Calculated properties

Ba₃Pd₂Cu₂ [#166] / phonons alone in PBEsol, at 300 K / electron mean free path λ (300 K): 10.9 nm
Ti₅Ag₂C₃ [#166] / phonons alone in PBEsol, at 300 K / electron mean free path λ (300 K): 4.4 nm
C14 Laves phase DyRe₂ / phonons alone in PBEsol, at 300 K / electron mean free path λ (300 K): 3.4 nm
TiVRe₂ [#225] / phonons alone in PBEsol, at 300 K / electron mean free path λ (300 K): 13.2 nm
Sc₆RhN₄ [#139] / phonons alone in PBEsol, at 300 K / electron mean free path λ (300 K): 17.0 nm
K₂Pt₂Ge [#71] / phonons alone in PBEsol, at 300 K / electron mean free path λ (300 K): 6.3 nm
Rh₈ZnGeSi₂ [#6] / phonons alone in PBEsol, at 300 K / electron mean free path λ (300 K): 4.4 nm
lanthanum tritelluride [#63] / phonons alone in PBEsol, at 300 K / electron mean free path λ (300 K): 6.6 nm